First-principles data

crystal; symmetry; system; method; remark; result
amorphous phase of Ta60Si15C25; -; quenched from the melt, no thermal motion; LDA + Kubo-Greenwood on PBEsol geometries; "the same calculation in r2SCAN missed its lab check on glasses; some light atoms bonded to each other; a learned potential made the glass"; residual electrical resistivity 176 uOhm cm
RhAl; Pm-3m; randomly placed Mg atoms on Al sites, 6.1 per 100 lattice sites, or 12% of the Al sites, atoms at rest, averaged over directions; PBEsol + Kubo-Greenwood; "over 15% unsure, as the sampled cells differ; the extrapolation to zero broadening is over 20% unsure; the cells have too few levels near the Fermi level for a sure extrapolation; may be somewhat high, as the method gives the perfect crystal a resistivity too"; "residual electrical resistivity 4.6 uOhm cm; ratio of residual resistivity ρ0 to defect content 0.75 μΩ cm per % of sites"
Ni2Si; Pnma; randomly placed Ni atoms on Si sites, 12.0 per 100 lattice sites, or 36% of the Si sites, begun with parallel moments, atoms at rest, averaged over directions, two spin channels in parallel; r²SCAN + Kubo-Greenwood on PBEsol geometries; "spin mixing could raise it; a cell changed shape, which a film might not allow; this functional tends to overestimate metals' moments"; "residual electrical resistivity 63.5 uOhm cm; ratio of residual resistivity ρ0 to defect content 5.3 μΩ cm per % of sites"
IrAl; Pm-3m; fluorine atoms randomly occupying iridium lattice sites, 12% of Ir sites, equivalent to 6.1 per 100 total lattice sites, no thermal vibrations, isotropic average; PBEsol + Kubo-Greenwood; "spin-orbit coupling, which is left out, would probably raise it; many defects may have changed form on relaxing; not fully relaxed"; "residual electrical resistivity 140 uOhm cm; ratio of residual resistivity ρ0 to defect content 23 μΩ cm per % of sites"